First-principles data

- rutile TiO2 with 4 Al for Ti and 4 Ta for Ti in 8 formula units, lowest arrangement found, stress-free, space group P-421m, the ideal rutile cell's axes a ≤ b: PBEsol on r2SCAN+rVV10 geometries (remark: this method missed its lab check) optical relative permittivity parallel to a 4.66, relative permittivity at optical frequencies for E ∥ b 4.66, high-frequency dielectric constant along c 4.88
- paired B_Al and O_N substituents at the 180° DW on (11-20) in wz-AlN, armchair-type inversion boundary, defect complex of charge +1 at fractional coordinates (0.333, 0.667, 0) and (-0.333, 0.333, 0) of the nonpolar parent phase, one per 107 Å² of wall, flat-wall motion imposed: r2SCAN+rVV10 (remark: not checked against measurements) ΔE‡ for motion of the undefected domain wall, same area of wall 2.042 eV
- oxidation of the Si–Ge bond in the SiGe cluster model Si(GeH3)2(OH)-GeH3 by HO2⁻ in water, 3 additional explicit water molecules, 1 M etchant, stepwise oxidation: LC-ωPBE-D3(BJ)/SMD//B3LYP-D4 (remark: this method missed its lab check; ωB97M-V's barriers for Ge and SiGe are far above those from measured etch rates) largest free energy barrier at 25 °C measured from the reactants or any preceding minimum 57.6 kJ/mol, decadic logarithm of the Eyring–Polanyi rate per bond in s⁻¹ at 25 °C with etchant at 1 mol dm⁻³ 2.7
- InP, antisite P on the In sublattice, global-minimum configuration found for each charge state: DD-r2SCAN relaxation volume in charge state 0 -11.5 Å³, strain derivative of the formation energy in charge state 0 under tensile biaxial strain in the (001) plane 46 meV/%, strain derivative of the defect formation energy for uniaxial stress along [110] (tensile strain positive), charge state 0, minimum over defect orientations -9 meV/%, strain derivative of the defect formation energy for uniaxial stress along [110] (tensile strain positive), charge state 0, maximum over defect orientations 55 meV/%
- cleavage of adsorbed SiI3N(C(CH3)(NCH3))(CH3) into surface-bound N,N'-dimethylacetamidinate and SiI3 on the silicon-terminated (011) face of IrSi (axes chosen so that b < a < c), Me-amd: N,N'-dimethylacetamidinate: r2SCAN+rVV10//rev-vdW-DF2 (remark: not checked against measurements; a lower, chelated state may have been missed) reaction energy relative to isolated adsorbed species, without coadsorbate interactions -2.19 eV
- solution-phase reaction HOCl + SiH(SiH3)3 → HCl + Si(OH)(SiH3)3 (solvent: water), pure water as a continuum only, non-dissociated solutes at 1 mol/L: LC-ωPBE-D3(BJ)/SMD//B3LYP-D4 (remark: checked against only a few measurements) Gibbs free energy change for the reaction at 25 °C -311.6 kJ/mol
- amorphous HfO2 with 6.7 F/nm², reaction Hf* + F* + SiI4(g) → HfI* + SiFI3(g) at a top Hf atom (originally bonded to 5 F and 1 O), cell area 1.19 nm²: RPBE//r2SCAN+rVV10 (remark: not checked against measurements; one patch of a glass that a learned potential made; the surface is metastable, as it has a lower form) ΔE of ligand uptake 0.04 eV
- gas-phase ion-pair formation e⁻ + SiH3(NEtMe) → SiH3⁻ + NEtMe⁺ (rearranged) + e⁻: ωB97M-V//ωB97X-D3(BJ) (remark: not checked against measurements) thermochemical threshold Eth(0 K) 7.55 eV